| Compound | Symmetry | Theory | Remark | Formation energy [eV/atom] |
|---|---|---|---|---|
| TiTaNb2C2 | P3m1 | mBEEF | doubtful: it includes the strain energy of another functional's geometry | -0.57 |